First-principles data

Within PBEsol, ordered Ga$_{0.5}$Al$_{0.5}$P (P-4m2) (-1.6% biaxial strain in the (100) plane) is found to have a CBM effective mass of 0.33 m0. GeTiO$_3$ (Amm2) was studied in PBE (remark: doubtful), where its CBM effective mass equals 1.60 m0. Within PBE+D3(BJ), ordered Sn$_{0.5}$Si$_{0.5}$S$_2$ (I-4) is found to have a CBM effective mass of 0.44 m0. Within LDA, ordered CsPbCl$_{1.5}$Br$_{1.5}$ (Cm) (-0.8% biaxial strain in the (100) plane) is found to have a CBM effective mass of 0.33 m0. MgIn2HfO6 (P-3m1) (+2.25% uniaxial strain along [11-20]) was studied in optB88-vdW, where its CBM effective mass equals 0.31 m0. MgPbSn2O6 (R3) was studied in PBE, where its CBM effective mass equals 0.69 m0. Ruddlesden-Popper Sr$_2$ZrO$_4$ (I4/mmm) was studied in PBEsol (remark: doubtful), where its CBM effective mass equals 0.52 m0. CaSb$_2$TiS$_6$ (R3) was studied in PBEsol, where its CBM effective mass equals 1.46 m0. Within PBEsol, ordered Ge$_{1.5}$Si$_{1.5}$N$_4$ (R-3m) is found to have a CBM effective mass of 0.37 m0. Within LDA, Rb3CsCl3I (Pm-3m) is found to have a CBM effective mass of 0.37 m0. Within GFN1-xTB (tight binding), boron nitride (Fmm2) (-2% uniaxial strain along [010]) is found to have a CBM effective mass of 0.94 m0. Within WC, ordered Al$_{0.125}$Sc$_{0.75}$In$_{0.125}$N (C2/m) is found to have a CBM effective mass of 0.28 m0. AgHgSbS$_3$ (Cc) (on the lattice of AgHgAsS3) was studied in PBEsol, where its CBM effective mass equals 0.65 m0. Within PBE, a 2D form of W$_2$MoS$_6$ (+1.2% uniaxial strain along a shortest lattice vector) is found to have a CBM effective mass of 0.37 m0. Zn$_6$S$_3$SeTe$_2$ (P3m1) was studied in LDA (remark: doubtful: the gap is so narrow that the bands may be inverted), where its CBM effective mass equals 0.10 m0. MoCrO$_6$ (Amm2) was studied in rev-vdW-DF2, where its CBM effective mass equals 0.89 m0. Mg$_2$ZnO$_3$ (P-6m2) (-1% biaxial strain in the (0001) plane) was studied in LDA, where its CBM effective mass equals 0.29 m0. Within PBE, ordered K$_{0.5}$Li$_{0.5}$PbCl$_3$ (P4/mmm) is found to have a CBM effective mass of 0.28 m0. Within PBE, Cs$_4$Cu$_6$Te$_5$ (P31m) (+1.6% biaxial strain in the (11-20) plane) is found to have a CBM effective mass of 0.52 m0. Within PBE, TaNbN2 (Imm2) is found to have a CBM effective mass of 0.47 m0. ordered AgTa$_{0.5}$Nb$_{0.5}$O$_3$ (R-3) was studied in PBE, where its CBM effective mass equals 0.47 m0. Within r2SCAN, a 2D form of ordered InTe$_{0.25}$Se$_{0.25}$S$_{0.5}$ (+2% uniaxial strain in its plane, at right angles to a shortest lattice vector, other dimensions held) is found to have a CBM effective mass of 0.22 m0. Within RPBE, Na$_3$AgH$_4$O$_4$ (Cm) (-2.25% uniaxial strain along [010]) is found to have a CBM effective mass of 0.44 m0. ordered Mg$_{0.25}$Hg$_{0.25}$Zn$_{0.5}$Te (P-4m2) (-2.25% uniaxial strain along [100], other dimensions held) was studied in r2SCAN, where its CBM effective mass equals 0.11 m0. Within r2SCAN, an isolated sheet of ReVS₄ (in-plane strain: +1%, biaxial) is found to have a CBM effective mass of 0.53 m0. chalcopyrite magnesium germanium diarsenide was studied in r2SCAN, where its CBM effective mass equals 0.10 m0. ordered AlP$_{0.375}$As$_{0.625}$ (Pm) (-3.6% uniaxial strain along [001]) was studied in PBEsol, where its CBM effective mass equals 0.31 m0. Within PBEsol, SrZnAsF (P4/nmm) is found to have a CBM effective mass of 0.22 m0. B2NP (Cmm2) was studied in r²SCAN+D3(BJ), where its CBM effective mass equals 0.42 m0. Within PBE, Mg$_6$ZnO$_7$ (R-3m) (+1% biaxial strain in the (11-20) plane, other dimensions held) is found to have a CBM effective mass of 0.41 m0. ScTaO4 (P21/c) was studied in PBE, where its CBM effective mass equals 1.40 m0. ferroelectric orthorhombic hafnium(IV) oxide was studied in LDA, where its CBM effective mass equals 1.83 m0.